Computed values

At the PBEsol level, Bi substituting for Ta (3-fold site) in Ta3CN2 (space group Amm2) (8.33% Bi) shows a mean density of states in a window of roughly ±0.4 eV centred on E_F of 0.286 states/eV per atom.
At the PBE level, the (001) surface of Ag2CuAl2 (space group C2/m) (4.6 Å film) shows a surface energy of 1.0 J/m^2.